Simulation summary

At the r²SCAN level, Y11Nb3O24 (space group P1) shows an Y 4d orbital occupancy per atom of 1.2, an Y 4d-band center vs. VBM (occupied states) of -2.25 eV, a Nb 4d orbital occupancy per atom of 2.5, a Nb 4d-band center vs. VBM (occupied states) of -3.57 eV, an O 2p orbital occupancy per atom of 4.9 and an O 2p-band center vs. VBM (occupied states) of -1.77 eV.

According to r²SCAN, CoCr3Hf2 (space group C2/m, monoclinic) has a Hf 5d orbital occupancy per atom of 3.1, a band center ε_5d − E_F of occupied Hf states of -2.03 eV, a Cr 3d orbital occupancy per atom of 5.1, a band center ε_3d − E_F of occupied Cr states of -1.98 eV, a Co 3d orbital occupancy per atom of 7.8 and a band center ε_3d − E_F of occupied Co states of -2.17 eV.

According to r²SCAN, Sn3Rh4La2As (space group P-4m2, tetragonal) has an As 4p orbital occupancy per atom of 3.4 and a band center ε_4p − E_F of occupied As states of -3.88 eV.

At the r2SCAN+U level, AlMnBaF7 (space group C2/c, monoclinic) shows a F 2p orbital occupancy per atom of 5.7 and a F 2p-band center vs. VBM (occupied states) of -4.42 eV.

At the r²SCAN level, GaInO3 (space group R-3, rhombohedral) shows a Ga 4p orbital occupancy per atom of 0.7, a Ga 4p-band center vs. VBM (occupied states) of -3.09 eV, an O 2p orbital occupancy per atom of 4.9 and an O 2p-band center vs. VBM (occupied states) of -1.95 eV.

According to r2SCAN+rVV10, La(H2PO2)3·H2O (space group P-1) has a P 3p orbital occupancy per atom of 1.9, a P 3p-band center vs. VBM (occupied states) of -4.79 eV, an O 2p orbital occupancy per atom of 4.9 and an O 2p-band center vs. VBM (occupied states) of -2.24 eV.

According to r2SCAN+rVV10, C6H16ClN (space group P31c) has a Cl 3p orbital occupancy per atom of 5.7 and a Cl 3p-band center vs. VBM (occupied states) of -0.28 eV.

At the r2SCAN+rVV10 level, Tl2In2SnCl6 (space group C2/m) shows a Tl 6s orbital occupancy per atom of 1.9, a Tl 6s-band center vs. VBM (occupied states) of -4.15 eV, a Tl 6p orbital occupancy per atom of 0.8, an In 5s orbital occupancy per atom of 1.8, an In 5s-band center vs. VBM (occupied states) of -2.53 eV and an In 5p orbital occupancy per atom of 0.9.

According to r2SCAN+rVV10, Y3TeBr7 (space group Cm, monoclinic) has an Y 4d orbital occupancy per atom of 1.7, a Te 5s orbital occupancy per atom of 1.8, a Te 5s-band center vs. VBM (occupied states) of -9.12 eV, a Te 5p orbital occupancy per atom of 4.5, a Te 5p-band center vs. VBM (occupied states) of -0.44 eV and a Br 4p orbital occupancy per atom of 5.4.

At the r²SCAN level, TlRbCs2F4 (space group P2/m, monoclinic) shows a Tl 6p orbital occupancy per atom of 0.5, a Tl 6p-band center vs. VBM (occupied states) of -2.42 eV, a F 2p orbital occupancy per atom of 5.8 and a F 2p-band center vs. VBM (occupied states) of -1.65 eV.

According to r²SCAN, Pd9LaBa2 (space group R-3m, rhombohedral) has a Ba 5p orbital occupancy per atom of 5.9, a band center ε_5p − E_F of occupied Ba states of -13.32 eV, a La 5d orbital occupancy per atom of 1.8, a band center ε_5d − E_F of occupied La states of -2.61 eV, a La 4f orbital occupancy per atom of 0.2 and a band center ε_4f − E_F of occupied La states of -1.91 eV.

According to r2SCAN+U, UCrF6 (space group C2/m, monoclinic) has a F 2p orbital occupancy per atom of 5.5 and a F 2p-band center vs. VBM (occupied states) of -6.35 eV.

At the r²SCAN level, Y8CAs3Se4 (space group R-3m, rhombohedral) shows an Y 4d orbital occupancy per atom of 2.0, a C 2p orbital occupancy per atom of 3.4, a band center ε_2p − E_F of occupied C states of -2.27 eV, an As 4s orbital occupancy per atom of 1.5, a band center ε_4s − E_F of occupied As states of -11.40 eV and an As 4p orbital occupancy per atom of 3.9.

According to r²SCAN, SnGa2AuSr (space group Imm2, orthorhombic) has a Sn 5s orbital occupancy per atom of 1.4, a band center ε_5s − E_F of occupied Sn states of -7.43 eV, a Sn 5p orbital occupancy per atom of 2.8 and a band center ε_5p − E_F of occupied Sn states of -3.31 eV.

According to r2SCAN+rVV10, NaCsSe (space group P4/nmm, tetragonal) has a Cs 5p orbital occupancy per atom of 5.9, a Cs 5p-band center vs. VBM (occupied states) of -8.37 eV, a Se 4p orbital occupancy per atom of 5.4 and a Se 4p-band center vs. VBM (occupied states) of -0.61 eV.

At the r²SCAN level, CsHB2P2O9 (space group P21/c, monoclinic) shows a P 3p orbital occupancy per atom of 1.1, a P 3p-band center vs. VBM (occupied states) of -5.77 eV, an O 2p orbital occupancy per atom of 5.0 and an O 2p-band center vs. VBM (occupied states) of -3.18 eV.

According to r²SCAN, CuSc2Ge2 (space group C2/m, monoclinic) has a Ge 4p orbital occupancy per atom of 3.3 and a band center ε_4p − E_F of occupied Ge states of -3.25 eV.

At the r²SCAN level, IrRuYbSi2 (space group I-4m2, tetragonal) shows an Ir 5d orbital occupancy per atom of 8.1, a band center ε_5d − E_F of occupied Ir states of -3.46 eV, a Si 3p orbital occupancy per atom of 2.7 and a band center ε_3p − E_F of occupied Si states of -3.98 eV.

At the r2SCAN+U level, TiAlCa2O5 (space group Cc, monoclinic) shows an Al 3p orbital occupancy per atom of 0.7, an Al 3p-band center vs. VBM (occupied states) of -6.22 eV, a Ti 3d orbital occupancy per atom of 2.2, a Ti 3d-band center vs. VBM (occupied states) of -3.47 eV, an O 2p orbital occupancy per atom of 5.2 and an O 2p-band center vs. VBM (occupied states) of -4.97 eV.

At the r²SCAN level, Ga4HfSc (space group Immm, orthorhombic) shows a Sc 3d orbital occupancy per atom of 2.0, a band center ε_3d − E_F of occupied Sc states of -2.25 eV, a Hf 5d orbital occupancy per atom of 3.2, a band center ε_5d − E_F of occupied Hf states of -2.73 eV, a Ga 4s orbital occupancy per atom of 0.9 and a band center ε_4s − E_F of occupied Ga states of -7.98 eV.

At the r²SCAN level, CsC4O3N2H4I (space group P-1, triclinic) shows a Cs 5p orbital occupancy per atom of 6.0, a Cs 5p-band center vs. VBM (occupied states) of -6.97 eV, a C 2p orbital occupancy per atom of 2.1, a C 2p-band center vs. VBM (occupied states) of -6.82 eV, an O 2p orbital occupancy per atom of 4.6 and an O 2p-band center vs. VBM (occupied states) of -4.13 eV.

According to r2SCAN+U, CrAg3F8 (space group C222, orthorhombic) has an Ag 4d orbital occupancy per atom of 9.6, a band center ε_4d − E_F of occupied Ag states of -2.06 eV, a Cr 3d orbital occupancy per atom of 3.8, a band center ε_3d − E_F of occupied Cr states of -2.55 eV, a F 2p orbital occupancy per atom of 5.6 and a band center ε_2p − E_F of occupied F states of -3.97 eV.

At the r²SCAN level, Al3RhNb2 (space group P63/mmc, hexagonal) shows a Nb 4d orbital occupancy per atom of 4.3, a band center ε_4d − E_F of occupied Nb states of -1.72 eV, a Rh 4d orbital occupancy per atom of 8.4, a band center ε_4d − E_F of occupied Rh states of -3.04 eV, an Al 3p orbital occupancy per atom of 2.2 and a band center ε_3p − E_F of occupied Al states of -3.47 eV.

According to r²SCAN, Sn2InY (space group I4/mmm, tetragonal) has an Y 4d orbital occupancy per atom of 2.3, a band center ε_4d − E_F of occupied Y states of -2.47 eV, an In 5s orbital occupancy per atom of 1.3, a band center ε_5s − E_F of occupied In states of -5.20 eV, an In 5p orbital occupancy per atom of 1.8 and a band center ε_5p − E_F of occupied In states of -3.78 eV.